compound	space group	system	experiment	method	result
TiFe6Ge6	P6/mmm	-	-	r²SCAN	enthalpy of formation -0.1 eV per atom
Ga2SiTe	I-42d	(110) facet	-	band alignment in G0W0 (on r²SCAN's bands)	E_vac − E_VBM at the G0W0 level 5.52 eV; one-shot GW electron affinity at the most stable facet 3.96 eV
Fe3Pb2	R-3m	-	-	r²SCAN	enthalpy of formation 0.3 eV per atom
Fe6Si2B	P-62m	-	-	PBEsol	magnetic moment per atom 1.3 μB/atom
Ru3Si	P4/mmm	(001) facet	-	r²SCAN	E_vac − EF 4.7 eV
Hf2CN	R-3m	(01-18) facet	-	r²SCAN	E_vac − EF 2.6 eV
Mo3N2	R-3m	single gold impurity atom	-	r²SCAN	E_sol(Au) 1.83 eV; enthalpy of solution of Au at saturation 1.83 eV; V(cell with one Au solute) − V(pristine cell) 2.4 Å3
HfZr5N3	Cmmm	(010) facet	-	BEEF-vdW, on RPBE's structures	CO adsorption energy (BEEF-vdW) -2.27 eV
MgZrN2	I4_1/amd	(001) facet	-	HSE06, as a correction to r²SCAN+rVV10	ionization energy of the lowest-energy surface (HSE06) 4.77 eV; depth of the HSE06 conduction band minimum below the vacuum level 3.19 eV
YZrN2	R-3m	single copper impurity atom	-	r²SCAN	E_sol(Cu) 1.66 eV; enthalpy of solution of Cu at saturation 1.66 eV; V(cell with one Cu solute) − V(pristine cell) -3.2 Å3; ΔH_sol(saturation) − ΔH_sol(elemental reference) 0.00 eV
SrGaGe	P6_3/mmc	-	-	r²SCAN	atomic volume 25 Å³ per atom
Cu2HgSiTe3S	Cm	-	-	r²SCAN+rVV10	incompressibility 60 GPa
HgCd2S3	Cc	(101) facet	-	r²SCAN	surface energy per unit area 0.4 J/m2
Ba2GaGeP	P2_1/m	(100) facet	-	r²SCAN	surface energy per unit area 0.3 J/m2
Cu3Ta14S24	P1	-	-	r²SCAN+rVV10	enthalpy of formation -1.2 eV per atom
Y8Si11	Imm2	-	-	PBEsol	magnetic moment per atom 0.0 μB/atom
W3O8	Cmmm	-	W3O8 (phase not stated): formation enthalpy -2232.2 kJ/mol (298 K)	r²SCAN	enthalpy of formation -2.2 eV per atom
pyrochlore terbium titanate	-	-	-	the study of doping limits (r²SCAN, against HSE06's band edges)	n-type Fermi-level pinning position below the conduction band edge 0.61 eV; VBM-referenced Fermi energy at the hole-doping limit 1.55 eV
V2O3(SO4)2	C2/c	-	-	r²SCAN	magnetic moment per atom 0.0 μB/atom
dineodymium trisulfide (Nd2S3)	Pnma	-	density 5.49 g/cm³ (orthorhombic)	r²SCAN+rVV10	volumetric mass density 5.41 g/cm3; formation energy with respect to competing phases -67 meV atom⁻¹
Cu3POSe3	Cm	Sn on P's site	-	the study of a defect (r²SCAN, against HSE06's band edges)	defect formation energy at mid-gap under the most favorable growth conditions 1.91 eV; mid-gap defect formation energy minimised over sites and allowed chemical potentials 1.91 eV
Nb3AlC2	P6_3/mmc	interstitial nickel	-	r²SCAN	binding energy for single-Ni insertion 0.10 eV; ΔV_rel(Ni_i) 6.1 Å3; change in total magnetic moment of the cell on adding one Ni atom 0.00 Bohr magnetons
G-phase Nb6Ni16Ge7	-	-	-	r²SCAN	enthalpy of formation -0.4 eV per atom
wurtzite magnesium telluride	-	interstitial hydrogen	-	r²SCAN+rVV10	binding energy for single-H insertion -1.91 eV; ΔV_rel(H_i) 1.0 Å3; change in total magnetic moment of the cell on adding one H atom 1 Bohr magnetons
Pt7ZnGe2	I4/mmm	-	-	r²SCAN	incompressibility 210 GPa
Cu2AlBO4	I-4	-	-	HSE06	calculated VBM–CBM gap 2.2 eV
CuAu2	I4/mmm	-	-	r²SCAN	volumetric mass density 16.27 g/cm3; formation energy with respect to competing phases -5 meV atom⁻¹; cohesion energy 3.63 eV per atom; D(EF) 0.28 per eV per atom
T2-MgAl2C2	-	-	-	r²SCAN	enthalpy of formation -0.2 eV per atom
NaPt4S8	R-3m	-	-	r²SCAN+rVV10	enthalpy of formation -0.5 eV per atom
Ni8Si	I4/mmm	(301) surface	-	RPBE	RPBE-calculated oxygen adsorption energy ΔE_O* 0.203 eV
Ta5W	C2/m	-	-	r²SCAN+rVV10	atomic volume 17 Å³ per atom
Rb2Pb2Se3	C2/c	-	-	r²SCAN	atomic volume 35 Å³ per atom